Sc₂BiRb₃Se₆ [C2/m, #12] by r²SCAN shifted to the HSE06 gap + SOC → RI (long-wavelength limit) 2.55, ε∞ 6.51, n at 589 nm 2.84, birefringence in the long-wavelength limit 0.245, Δn at 589 nm 0.392, Abbe number Vd 5.1
Cs2Rb2IrO4 [C2/m] by r²SCAN → absolute local spin moment on Ir including SOC 1.11 μB, absolute local spin moment on O including SOC 0.27 μB
Ba2Pd4Ga3Si [P-4m2] by r²SCAN → plasma energy ħω_p 4.13 eV, √⟨v_F²⟩ 5.00 ×10⁵ m/s, product of resistivity and mean free path 15.7 ×10⁻¹⁶ Ω m², minimum plasma energy ħω_p 2.35 eV, largest principal plasma frequency 4.78 eV, product of resistivity and electron mean free path along the most favourable axis 11.9 ×10⁻¹⁶ Ω m²
Ca2RhGa2 [C2/m] by r²SCAN → interband contribution to ε2 at 0.5 eV 69, interband contribution to ε2 at 0.75 eV 38, interband contribution to ε2 at 1 eV 29, interband contribution to ε2 at 1.25 eV 25, interband contribution to ε2 at 1.5 eV 24, interband contribution to ε2 at 2 eV 16
Pd₉MgTe₂ [P4/mmm, #123] by r²SCAN → electronic DOS at the Fermi energy 0.68 per eV per atom
InPt₂Ca₃ [Immm, #71] by r²SCAN → electric field gradient Vzz at In 0.91 ×10²¹ V/m², ηQ(In) 0.42, absolute value of the nuclear quadrupole coupling constant of indium 17.0 MHz, highest In NQR frequency 2.80 MHz
Pb₃Po₂I₂ [C2/m, #12] by r²SCAN+rVV10 → energy above the convex hull 24 meV atom⁻¹, cohesive energy per atom 2.92 eV/atom, crystallographic density Dx 7.77 g/cm^3, formation energy with SOC -0.375 eV/atom
VSrCsI₆ [C2, #5] by r²SCAN+U+rVV10 → Cs 5p orbital occupancy per atom 6.0, occupied Cs 5p band center relative to the valence band maximum -7.30 eV, V 3d orbital occupancy per atom 3.5, occupied V 3d band center relative to the valence band maximum -1.52 eV, I 5p orbital occupancy per atom 5.5, occupied I 5p band center relative to the valence band maximum -1.20 eV
Au₄Ag₅Pt [P4/mmm, #123] by r²SCAN → Pt 5d orbital occupancy per atom 9.2, occupied Pt 5d band center relative to the Fermi level -2.36 eV, Ag 4d orbital occupancy per atom 9.9, occupied Ag 4d band center relative to the Fermi level -4.57 eV, Au 5d orbital occupancy per atom 9.8, occupied Au 5d band center relative to the Fermi level -4.35 eV
BiSr₂Br [R3̄m, #166] by r²SCAN+rVV10 → calculated band gap Eg 0.94 eV
C₉H₁₄N₂O₇ [P2₁, #4] by r²SCAN+rVV10 shifted to the HSE06 gap → RI (long-wavelength limit) 1.65, ε∞ 2.71, n at 589 nm 1.67, birefringence in the long-wavelength limit 0.242, Δn at 589 nm 0.269, Abbe number Vd 37
NiCoMo₂ [Pmmm, #47] by r²SCAN → small-sphere absorption in water over the 400–700 nm range 8.6 μm²/μm³, small-sphere absorption in water over the 700–1350 nm range 3.1 μm²/μm³